DFT results

crystal, symmetry, method, result
AgNa₂AsS₄, I-4, GGA-PBEsol, bulk modulus 31 GPa
Bi₂CuLa, P4/nmm, GGA-PBEsol, elastic constant C44 29.70 GPa; Poisson's ratio (Hill average) 0.294; longitudinal speed of sound in a polycrystal 3.266 km/s; transverse speed of sound in a polycrystal 1.763 km/s; elastic Debye temperature 198.6 K